First-principles data

Compound  Symmetry  Case  Method  Remark  Result
RuFe6  C2/m  -  PET-OMat-S (machine-learned potential)  -  enthalpy of formation 0.06 eV per atom
Co8Sb3As  P4mm  spins ferromagnetic  GGA-PBEsol  -  mean atomic volume 13.6 Å³/atom
InGaAl4N6  Cm  -1% biaxial strain in the (010) plane  GGA-PBE  -  largest In–ligand distance in the first coordination shell 2.146 Å; lattice strain perpendicular to the (010) planes 0.667 %
ordered Cd0.5Zn0.5S0.5Se0.5  Pmc2_1  +2.4% uniaxial strain along [010]  Stillinger-Weber (force field)  -  mean atomic volume 24.0 Å³/atom
ordered W0.5Mo0.5S1.75Se0.25  Cm  -2.4% biaxial strain in the (100) plane  PBE+D3(BJ)  -  largest S–ligand distance in the first coordination shell 2.397 Å; lattice strain perpendicular to the (100) planes 0.854 %
Zn2NBr  -  two-dimensional crystal, +1% biaxial strain in its plane  GGA-PBE  -  elastic strain energy 1.885 meV atom⁻¹; average in-plane stress (tensile positive) 1.123 N/m
ordered Si0.5Ge0.5  Imm2  -0.75% biaxial strain in the (100) plane  GGA-PBEsol  -  calculated lowest direct band-gap energy E_dir 0.935 eV
Ge2BiSbTe5  P1  P1 order with 56% unlike pairs  GGA-PBE  doubtful: it includes the strain energy of another functional's geometry  configurational energy (Cm ordering taken as zero) -1.851 meV atom⁻¹
Bi2Sb4Te9  -  two-dimensional crystal  GGA-PBEsol  -  cell parameter a 4.269 Å; lattice constant b 22.23 Å; average nearest-neighbor distance ⟨d_NN⟩ 3.011 Å; thickness between the outermost atoms 7.462 Å
GeWO5  Pm  -  r²SCAN  -  volumetric mass density 7.050 g/cm^3; average nearest-neighbor distance ⟨d_NN⟩ 1.844 Å; cell parameter a 5.999 Å; lattice constant b 3.631 Å; c lattice constant 7.284 Å; lattice angle β of the conventional cell 92.69 deg
PtNiGeSi  P2_1/m  -  optB88-vdW  -  density of states N(E) averaged over approximately E_F ± 0.2 eV 0.368 states/eV per atom
ordered Ba1.5Sr0.5Bi  Immm  +0.75% biaxial strain in the (010) plane  GGA-PBE  -  cell parameter a 5.355 Å; lattice constant b 5.335 Å; c lattice constant 19.15 Å; volumetric mass density 5.570 g/cm^3; average nearest-neighbor distance ⟨d_NN⟩ 3.647 Å; shortest center-to-vertex distance in the Ba coordination polyhedron 3.626 Å